Computed values

With HSE06 ΔSCF on r²SCAN+rVV10 geometries, we obtain for a B atom (bonded to 3 Cl, and to N of the surface) of intact adsorbed BCl3 on β-Si3N4(0001) termination carrying 6.0 NH2 + 6.0 NH per nm² (coverage 0.67 per nm²) (remark: not checked against measurements) a core-level B 1s binding-energy shift (relative to B bonded to 3 Cl in gaseous BCl3) of -3.52 eV. Calculations on the Hf–H complex (Hf_Si–H_i) in quartz (SiO2) in #154 (net spin 0 μB at charge +1 and 1 μB at charge 0) with r2SCAN meta-GGA (remark: one charge is never the lowest (negative U); such energies were too low in their lab check) yield a vertical emission energy if radiative (electron capture at charge +1) of 0.34 eV, a vertical photoionization energy (electron release from charge 0) of 3.83 eV, a vertical emission energy if radiative (hole capture at charge 0) of 2.78 eV and a vertical photoionization energy (hole release from charge +1) of 6.27 eV. With RPBE//rev-vdW-DF2, we obtain for the reaction star-C4* → CCC* + C* on Si-terminated CoSi2(111) (star-C4: three bare carbon atoms around a fourth) (remark: not checked against measurements; the surface itself rearranges) a reaction energy (each species adsorbed separately) of 0.25 eV. Calculations on interstitial Ru in alpha-Al2O3 (net spin 2 μB at charge +4 and 1 μB at charge +3) with DD-r²SCAN + one-dimensional multiphonon theory with HSE06 coupling (remark: the same atoms are lower as another defect; it has rearranged away from the named sites; an unsure charge correction; the repulsion is overstated; such values missed their lab check badly, and real capture can be far faster) yield a direct multiphonon capture cross-section at 300 K (hole capture at charge +3) of 2.1e-23 cm². With a mean-field microkinetic model on optB88-vdW//rev-vdW-DF2 (worse than guessing on published processes), we obtain for Rh growth on Rh(111) by thermal ALD with cyclopentadienylrhodium dicarbonyl followed by NH3 and then H2 (doses: 10 Pa for 2 s then 100 Pa for 10 s then 100 Pa for 10 s, with 5 s purges) (remark: this model missed its lab check; the model has no sink for the precursor's carbon, so any that stays limits growth) a lowest temperature of the ALD window (scanned from 50 to 400 °C) of 325 °C. With r²SCAN+rVV10, we obtain for an isolated slab with 6 metal-atom layers built from bulk P42/nmc HfO2 in the (110) orientation (indexed on a 3.6 × 3.6 × 5.2 Å cell, with 1 × (O replaced by 2 F) on each face per 26 Å² cell) (remark: not checked against measurements; it may have no barrier to the lower form; only metastable) a mean bond length of F bound to 2 cations (at the face with the higher vacuum level) of 2.13 Å, a mean Bader charge of F bound to 2 cations (at the face with the higher vacuum level) of -0.75 e, a mean bond length of O bound to 2 cations (at the face with the higher vacuum level) of 1.96 Å, a mean Bader charge of O bound to 2 cations (at the face with the higher vacuum level) of -1.18 e, a mean bond length of O bound to 3 cations (at the face with the higher vacuum level) of 2.13 Å and a mean Bader charge of O bound to 3 cations (at the face with the higher vacuum level) of -1.34 e. Calculations on the gas-phase reaction cyclo[C(CCH)CHCHCHCHCH] → cyclo[C(CCH)CHCHCCHCH] + H with r²SCAN+rVV10//PBE0-D3(BJ) (remark: not checked against measurements) yield a reaction enthalpy at 298 K of 449.8 kJ/mol. With ωB97X-D3(BJ), we obtain for the TS for the homogeneous vapor-phase exchange of ligands that converts WO2Cl2 and AlH3 into WH(O)2Cl and AlH2Cl (singlet path, step 2 of 2) a W-Cl distance (bond that the reaction breaks) of 2.62 Å, a W-Cl Mayer bond order (bond that the reaction breaks) of 0.39, a Al-H distance (bond that the reaction breaks) of 1.75 Å, a Al-H Mayer bond order (bond that the reaction breaks) of 0.41, a W-H distance (bond that the reaction forms) of 1.82 Å and a W-H Mayer bond order (bond that the reaction forms) of 0.51. With r2SCAN meta-GGA, we obtain for a Ga atom (neighbours O at 1.84, 1.88 and 1.88 Å; H at 1.63 Å; nearest metal In at 3.01 Å; 1.62 Å from the defect) at an O vacancy holding two H (charge +2; as one H on metal and a hydroxyl; the missing O was bonded to 1 In, 1 Ga and 1 Zn; nearest metals Ga at 1.6 Å, Zn at 2.0 Å, Zn at 3.0 Å, In at 3.0 Å and In at 3.6 Å) in InGaZnO4 in a low-density amorphous state at 5.24 g/cm³ (remark: not checked against measurements; a learned potential made the glass; without the cell's charged background, about 0.2 eV higher per unit of positive charge; with the core hole its sign may differ) an initial-state Ga 1s binding-energy shift (relative to its element's mean in the defect-free film) of 0.52 eV and an initial-state Ga 1s binding-energy shift (relative to the same atom without the defect) of 0.76 eV. With transition-state theory on r²SCAN+rVV10, we obtain for the reaction HfCp(OMe)3 → Hf(C5H5)(OMe)2* + OMe* (HfCp(OMe)3 = (cyclopentadienyl)trimethoxohafnium) at a full inhibitor layer of bis(dimethylamino)dimethylsilane (bound by SiMe2(NMe2)2 → SiC6H17N2* + ½ H2; 1.9 per nm²) on bare Ru(0001) slab (1.57 nm² cell, gas at 10 Pa) (remark: not checked against measurements; the inhibitors move aside, over an unknown barrier; the product can fall back, so it assumes a further step that takes 1 s; with estimated vibrations) a log10 of the net rate per site in s⁻¹, ignoring competing reactions (150 °C) of -30.4, a log10 of the net rate per site in s⁻¹, ignoring competing reactions (250 °C) of -28.3 and a log10 of the net rate per site in s⁻¹, ignoring competing reactions (350 °C) of -26.9. With r²SCAN molecular dynamics, we obtain for the recoil ejection of Br from the surface of Si(111), with one H on each top Si atom, then modified (H replaced by Br: 0.9 per nm²) (kick along the outward normal to the Br atom, which has 1 Br-Si bond to the surface and is outermost, 1.15 nm² cell at 0 K) (remark: this method missed its lab check on differences between elements' cohesive energies) a threshold recoil energy of 4.63 eV and a ratio of the threshold recoil energy to the frozen-atom removal energy of 1.25. With r²SCAN-D4//ωB97X-D3(BJ), we obtain for the gas-phase dissociation SiMe3(NiPr2) → SiMe2(NiPr2) + CH3 (remark: not checked against measurements) a bond dissociation energy at 0 K of 3.51 eV.